{"compound": "orthorhombic CsF2HO2Tc", "space_group": "Pnma, orthorhombic", "method": "HSE06", "magnetic moment per atom [μ_B/atom]": 0.00}
{"compound": "orthorhombic Cu2Li4Se3", "space_group": "Imm2, orthorhombic", "method": "r2SCANh", "magnetic moment per atom [μ_B/atom]": 0.00}
{"compound": "cubic LaPdSb", "space_group": "F-43m, cubic", "method": "r2SCAN+rVV10", "magnetic moment per atom [μ_B/atom]": 0.00}
{"compound": "PbFCl-type BrFSr", "method": "HSE06", "magnetic moment per atom [μ_B/atom]": 0.00}
{"compound": "tetragonal AgTe2Y", "space_group": "P-42_1m, tetragonal", "method": "r2SCAN+rVV10", "magnetic moment per atom [μ_B/atom]": 0.00}
{"compound": "monoclinic O5Ti3", "space_group": "C2/m, monoclinic", "method": "PBE", "magnetic moment per atom [μ_B/atom]": 0.00}
{"compound": "orthorhombic Cl7MoRe", "space_group": "Cmc2_1, orthorhombic", "method": "r2SCAN+U+rVV10", "magnetic moment per atom [μ_B/atom]": 0.00}
{"compound": "orthorhombic GeLi6Rh2Zn", "space_group": "Amm2, orthorhombic", "method": "PBE", "magnetic moment per atom [μ_B/atom]": 0.00}
{"compound": "orthorhombic LaRhTe", "space_group": "Pnma, orthorhombic", "method": "r2SCAN", "magnetic moment per atom [μ_B/atom]": 0.00}
{"compound": "Ca2CuO2Cl2", "space_group": "I4/mmm", "method": "r2SCAN", "magnetic moment per atom [μ_B/atom]": 0.00}
{"compound": "SrRh2H6", "space_group": "Fd-3m", "method": "r2SCAN", "magnetic moment per atom [μ_B/atom]": 0.00}
{"compound": "LaRh2B2", "space_group": "Fddd", "method": "r2SCAN", "magnetic moment per atom [μ_B/atom]": 0.00}
{"compound": "cubic O3Rb8", "space_group": "Pm-3m, cubic", "method": "r2SCAN+rVV10", "magnetic moment per atom [μ_B/atom]": 0.00}
{"compound": "α-HgI2", "space_group": "P42/nmc", "method": "r2SCAN+rVV10", "magnetic moment per atom [μ_B/atom]": 0.00}
{"compound": "NaHfI5", "space_group": "C2", "method": "r2SCAN", "magnetic moment per atom [μ_B/atom]": 0.00}
{"compound": "cubic AgCoF3", "space_group": "Pm-3m, cubic", "method": "r2SCAN+U", "remark": "the magnetic order is undecided", "magnetic moment per atom [μ_B/atom]": 0.00}